Simulation summary

According to HSE06, a neutral Pt monovacancy (next to 12 Pt) in CoPt<sub>4</sub> (space group I4/mmm, tetragonal) (25 atoms per supercell) has a density of states within about 0.4 eV of the Fermi level of 0.524 states/eV per atom, a spin polarisation near the Fermi level of -13.34 %, a net spin moment of the cell of 17.07 μB and a largest spin moment on one atom of 2.416 μB. At the PBEsol level, a Fe substitutional on Ti in Ba<sub>2</sub>ZrTiO<sub>6</sub> (space group P4mm, tetragonal) (sublattice concentration 1/4) shows a computed gap between filled and empty levels of 0.342 eV. At the HSE06 level, NbV<sub>2</sub>Ir<sub>5</sub> (space group Amm2, orthorhombic) shows a computed band gap of 0.00 eV. At the PBEsol level, ZrTaAlC (space group Imm2, orthorhombic) shows a computed band gap of 0.00 eV. According to r2SCAN, the (11-20) surface of ordered Cd<sub>0.5</sub>Hg<sub>0.5</sub>Te (space group P3m1, trigonal) (6.9 Å slab) has a surface energy of 0.19 J/m². According to r²SCAN+SOC, the (10-10) surface of YPt2Ge (space group P63/mmc) (15.0 Å film) has a work function of 3.70 eV. According to r2SCAN, NbAsO<sub>5</sub> (space group P4/n, tetragonal) has a lattice constant a of 6.570 Å and a lattice constant c of 4.082 Å. At the HSE06 level, the (010) surface of HgZnS2 (space group Cm) (5.9 Å film) shows a computed smallest direct gap of 2.432 eV. At the HSE06 level, the (100) surface of Ti<sub>2</sub>Ni<sub>2</sub>Sn (space group P4<sub>2</sub>/mnm, tetragonal) (6.7 Å slab) shows a density of states within about 0.2 eV of the Fermi level of 0.519 states/eV per atom. At the BLYP level, a neutral Cd vacancy (site 1 of 2) in YCd2BiO6 (space group R3) (40-atom cell) shows a net spin moment of the cell of 2 μB and a largest spin moment on one atom of 0.172 μB. According to r2SCAN, the (110) surface of Ag5Ga4 (space group I4/mmm) (21.0 Å film) has a density of states within about 0.2 eV of the Fermi level of 0.297 states/eV per atom. At the HSE06 level, the (110) surface of InNiSb (space group F-43m, cubic) (4.4 Å slab) shows a density of states within about 0.2 eV of the Fermi level of 0.345 states/eV per atom. At the PBEsol level, the (100) surface of Cs2AuMnBr6 (space group I4/mmm) (15.4 Å film) shows an ionization potential of 5.95 eV. According to r2SCAN, a neutral Nb-on-Sc antisite defect in ScNbCo<sub>4</sub> (space group F-43m, cubic) (24 atoms per supercell) (remark: doubtful: the cells may be in different spin or electronic states, so their differences needn't come from the stated change) has a density of states within about 0.4 eV of the Fermi level of 0.976 states/eV per atom. At the r2SCAN level, a N substitutional on O in LaCr<sub>4</sub>Cu<sub>3</sub>O<sub>12</sub> (space group Im-3, cubic) (sublattice concentration 1/24) (remark: doubtful) shows a substitution energy of 3.53 eV. At the r2SCAN level, a neutral Ba monovacancy (9-fold site) in Ba<sub>3</sub>Sc<sub>2</sub>O<sub>7</sub> (space group I4/mmm, tetragonal) (60 atoms per supercell) (remark: doubtful: a missing or small moment may come from starting with too little spin, or none) shows a density of states within about 0.4 eV of the Fermi level of 1.013 states/eV per atom.